Computed values

When the reaction [C5H8N]* + Ru(tmm)(CO)3 → [C5H8N]Ru(tmm)(CO)2* + CO (Ru(tmm)(CO)3 = tricarbonyl(trimethylenemethane)ruthenium) at a full inhibitor layer of pentanenitrile (bound by BuCN → C5H8N* + ½ H2; 2.8 per nm²) on pristine (100) surface of TiN (1.78 nm² cell, gas at 10 Pa) is calculated with transition-state theory on rev-vdW-DF2//r²SCAN+rVV10 (remark: not checked against measurements; with estimated vibrations), the log10 of the reverse rate constant in s⁻¹ (250 °C) is 10.1 and the log10 of the reaction probability per collision (250 °C) is -17.8.
We ran transition-state theory on rev-vdW-DF2//r²SCAN+rVV10 on the reaction C4H7O2* + H2O → nPrCOOH + OH* at a full inhibitor layer of butanoic acid (bound by nPrCOOH → C4H7O2* + ½ H2; 6.3 per nm²) on bare (0001) face of ruthenium (1.57 nm² cell, gas at 10 Pa) (remark: r2SCAN+rVV10 missed its lab check on layers' densities and losses; the saddle may be that of another motion) and found that its log10 of the reverse rate constant in s⁻¹ (250 °C) is 12.5 and its log10 of the reaction probability per collision (250 °C) is -9.5.
We ran transition-state theory on HSE06-D3(BJ)//r²SCAN+rVV10 on the reaction [CH3S]* + HfCl4 → Cl* + [CH3S]HfCl3 at a full inhibitor layer of methanethiol (bound by MeSH + OH* → CH3S* + H2O; 3.3 per nm²), less one molecule per cell, on amorphous HfO₂ with 6.7×10¹⁴ OH/cm² (1.19 nm² cell, gas at 10 Pa) (remark: not checked against measurements; from a constrained structure, not a true saddle; in the adsorbed product the ligand only bridges to the surface; one patch of a glass that a learned potential made; the true top may be higher; with estimated vibrations) and found that its log10 of the reverse rate constant in s⁻¹ (250 °C) is 7.2.
When the reaction HfCl4 → HfCl3* + Cl* at a full inhibitor layer of 2,2,6,6-tetramethyl-3,5-heptanedione (enol) (bound by Hthd → C11H19O2* + ½ H2; 1.3 per nm²) on bare (110) face of tungsten (1.48 nm² cell, gas at 10 Pa) is calculated with transition-state theory on optB88-vdW//r²SCAN+rVV10 (remark: not checked against measurements; from a constrained structure, not a true saddle; the top may be a constrained point on the way into the layer; with estimated vibrations), the log10 of the reverse rate constant in s⁻¹ (250 °C) is 1.0.